Calculated properties

Compound & Symmetry & Method & InN–ScN mixing energy (F-43m endmembers as reference) [meV per atom] \\
\hline
ScInN2 & No. 115 & SCAN+rVV10 & 2.982 \\